At the r2SCAN level, SrB<sub>2</sub>S<sub>3</sub>O<sub>13</sub> [No. 62] shows a B 2p orbital occupancy per atom of 1.1, a VBM-referenced center of mass of the occupied B 2p partial DOS of -7.05 eV, a S 3p orbital occupancy per atom of 1.3, a VBM-referenced center of mass of the occupied S 3p partial DOS of -6.46 eV, an O 2p orbital occupancy per atom of 4.9 and a VBM-referenced center of mass of the occupied O 2p partial DOS of -3.05 eV.

According to r2SCAN shifted to the HSE06 gap, RaPr2PdO5 [P4/mbm] has a n<sub>∞</sub> of 2.17, a high-frequency dielectric constant ε<sub>∞</sub> of 4.69, a refractive index n (λ = 589 nm) of 2.22, a long-wavelength birefringence of 0.058, an optical birefringence at 589 nm of 0.072 and a ν<sub>d</sub> of 28.

According to r2SCAN+rVV10, YSr<sub>4</sub>Te<sub>5</sub> [No. 87] has a mean Bader atomic volume of strontium of 20.3 Å³, a mean Bader atomic volume of yttrium of 18.2 Å³ and a mean Bader atomic volume of tellurium of 49.8 Å³.

At the r2SCAN level, Y3Ga4Ge2 [C2/m] shows an Im ε<sub>inter</sub> at ħω = 0.5 eV of 20, an Im ε<sub>inter</sub> at ħω = 0.75 eV of 11, an Im ε<sub>inter</sub> at ħω = 1 eV of 19, an Im ε<sub>inter</sub> at ħω = 1.25 eV of 24, an Im ε<sub>inter</sub> at ħω = 1.5 eV of 25 and an Im ε<sub>inter</sub> at ħω = 2 eV of 23.

At the r2SCAN level, RuScYO<sub>6</sub> [No. 163] shows a mean atoms-in-molecules (AIM) charge on Y of 2.32 e, a mean atoms-in-molecules (AIM) charge on Sc of 2.10 e, a mean atoms-in-molecules (AIM) charge on Ru of 2.27 e and a mean atoms-in-molecules (AIM) charge on O of -1.12 e.

According to r2SCAN, AlAu<sub>6</sub>Sr [No. 123] has an Im ε<sub>inter</sub> at ħω = 0.5 eV of 85, an Im ε<sub>inter</sub> at ħω = 0.75 eV of 62, an Im ε<sub>inter</sub> at ħω = 1 eV of 45, an Im ε<sub>inter</sub> at ħω = 1.25 eV of 27, an Im ε<sub>inter</sub> at ħω = 1.5 eV of 17 and an Im ε<sub>inter</sub> at ħω = 2 eV of 9.3.

According to r2SCAN, CmTaO4 [P2/c] has a B/G of 2.26, a longitudinal sound velocity of 4.90 km/s, a transverse elastic wave velocity v<sub>t</sub> of 2.59 km/s, a Debye velocity of 2.89 km/s, a θ<sub>Debye</sub> of 366 K and a κ<sub>L</sub>,min of 1.0 W m⁻¹ K⁻¹.

According to r2SCAN, BaZn<sub>2</sub>Se<sub>2</sub>O<sub>6</sub>Cl<sub>2</sub> [No. 166] has a volume of 17 Å³ per atom.

At the r2SCAN+U shifted to the HSE06 gap level, MnSr<sub>2</sub>O<sub>4</sub> [No. 14] shows a n<sub>∞</sub> of 1.95, a high-frequency dielectric constant ε<sub>∞</sub> of 3.80, a refractive index n (λ = 589 nm) of 2.03, a long-wavelength birefringence of 0.084, an optical birefringence at 589 nm of 0.090 and an E<sub>onset</sub> (direct absorption, α = 1/μm) of 2.50 eV.

At the r2SCAN level, ZrHfSc<sub>3</sub> [No. 12] shows a density of states at the Fermi level with spin-orbit coupling of 1.29 per eV per atom and an E<sub>coh</sub> (SOC) of 4.67 eV per atom.

According to r2SCAN, In<sub>3</sub>AuCa<sub>4</sub> [No. 123] has an elastic stiffness constant C<sub>11</sub> of 61.1 GPa, an elastic stiffness constant C<sub>12</sub> of 29.4 GPa, an elastic stiffness constant C<sub>13</sub> of 36.4 GPa, an elastic stiffness constant C<sub>33</sub> of 50.8 GPa, an elastic stiffness constant C<sub>44</sub> of 36.2 GPa and an elastic stiffness constant C<sub>66</sub> of 34.2 GPa.

At the r2SCAN level, Cs2Cu(SeO4)2 [P-1] shows a formation energy per atom of -1.2 eV per atom.